First-principles data

## LiMnAu2 [Fm-3m]
PBEsol+DMFT results
largest lasting moment of a d shell in the paramagnet: 3.781 μB
largest instantaneous moment of a d shell: 3.872 μB

## Ru2Co5 [R-3m]
PBEsol+DMFT results
largest lasting moment of a d shell in the paramagnet: 0.942 μB
largest instantaneous moment of a d shell: 1.675 μB
mass enhancement of the quasiparticles: 2.263

## IrCo3Ni [Imm2]
PBEsol+DMFT results
largest lasting moment of a d shell in the paramagnet: 0.853 μB
largest instantaneous moment of a d shell: 1.633 μB
mass enhancement of the quasiparticles: 1.982

## Mn2Co2Ni5 [C2/m]
PBEsol+DMFT results
largest lasting moment of a d shell in the paramagnet: 3.064 μB
largest instantaneous moment of a d shell: 3.354 μB

## Fe2Pd2Ni5 [C2/m]
PBEsol+DMFT results
largest lasting moment of a d shell in the paramagnet: 2.625 μB
largest instantaneous moment of a d shell: 2.820 μB

## NbCo7 [Fm-3m]
PBEsol+DMFT results
largest lasting moment of a d shell in the paramagnet: 0.656 μB
largest instantaneous moment of a d shell: 1.728 μB
mass enhancement of the quasiparticles: 1.825

## ScNb2O6 [P21]
PBEsol+DMFT results
largest lasting moment of a d shell in the paramagnet: 0.226 μB
largest instantaneous moment of a d shell: 1.413 μB
mass enhancement of the quasiparticles: 1.274

## SnZrMoS6 [P3m1]
PBEsol+DMFT results
largest lasting moment of a d shell in the paramagnet: 0.479 μB
largest instantaneous moment of a d shell: 1.924 μB
mass enhancement of the quasiparticles: 1.431

## Mo6Ni7 [R-3m], uniaxial strain ε = +1% along [1-100]
PBEsol+DMFT results
largest lasting moment of a d shell in the paramagnet: 0.178 μB
largest instantaneous moment of a d shell: 1.802 μB
mass enhancement of the quasiparticles: 1.348

## V7Ru [I4/mmm], uniaxial strain ε = -3% along [001]
PBEsol+DMFT results
largest lasting moment of a d shell in the paramagnet: 0.277 μB
largest instantaneous moment of a d shell: 1.904 μB
mass enhancement of the quasiparticles: 1.270

## Zr2OsCo [R-3m], (110)-plane biaxial strain: -1.5%
PBEsol+DMFT results
remark: not the ground state
largest lasting moment of a d shell in the paramagnet: 0.676 μB
largest instantaneous moment of a d shell: 1.537 μB
mass enhancement of the quasiparticles: 1.935

## TaRuCoGa [F-43m], (111)-plane biaxial strain: -1%
PBEsol+DMFT results
largest lasting moment of a d shell in the paramagnet: 0.543 μB
largest instantaneous moment of a d shell: 1.483 μB
mass enhancement of the quasiparticles: 1.718

## NaCrTe2 [R-3m]
PBEsol+DMFT results
largest lasting moment of a d shell in the paramagnet: 3.433 μB
largest instantaneous moment of a d shell: 3.625 μB

## AuCuFe2O4 [P-6m2], constrained to the AgCuFe2O4 lattice
PBEsol+DMFT results
remark: doubtful: a control may not isolate what it is meant to, or may not be quite as described
largest lasting moment of a d shell in the paramagnet: 4.704 μB
largest instantaneous moment of a d shell: 4.732 μB

## Cr2Ga2Se5 [P-3m1]
PBEsol+DMFT results
largest lasting moment of a d shell in the paramagnet: 4.061 μB
largest instantaneous moment of a d shell: 4.177 μB

## Hf2ZrVN4 [Pmmm], external pressure of 6 GPa
PBEsol+DMFT results
largest lasting moment of a d shell in the paramagnet: 2.096 μB
largest instantaneous moment of a d shell: 2.501 μB

## Mn4Fe5Si3 [Imm2]
PBEsol+DMFT results
largest lasting moment of a d shell in the paramagnet: 2.299 μB
largest instantaneous moment of a d shell: 2.582 μB

## MnFe5Pt2 [I4/mmm]
PBEsol+DMFT results
largest lasting moment of a d shell in the paramagnet: 3.132 μB
largest instantaneous moment of a d shell: 3.412 μB

## SrCu2O3 [Cmmm], strained +2.4% in shear between [001] and [010]
PBEsol+DMFT results
largest lasting moment of a d shell in the paramagnet: 0.796 μB
largest instantaneous moment of a d shell: 0.921 μB

## Fe7Ni [Pmmm], (001)-plane biaxial strain: -2.25%
PBEsol+DMFT results
largest lasting moment of a d shell in the paramagnet: 2.132 μB
largest instantaneous moment of a d shell: 2.518 μB

## LaFeCN [P4/nmm], at 20 GPa
PBEsol+DMFT results
largest lasting moment of a d shell in the paramagnet: 0.203 μB
largest instantaneous moment of a d shell: 1.712 μB
mass enhancement of the quasiparticles: 1.355

## SrRu2O6 [P63/mcm]
PBEsol+DMFT results
largest lasting moment of a d shell in the paramagnet: 0.891 μB
largest instantaneous moment of a d shell: 1.889 μB
mass enhancement of the quasiparticles: 2.035

## In2PbMnCl6 [R-3]
PBEsol+DMFT results
largest lasting moment of a d shell in the paramagnet: 4.849 μB
largest instantaneous moment of a d shell: 4.864 μB

## FePd6Ni2 [Fmmm], (001)-plane biaxial strain: -1.2%
PBEsol+DMFT results
largest lasting moment of a d shell in the paramagnet: 2.974 μB
largest instantaneous moment of a d shell: 3.093 μB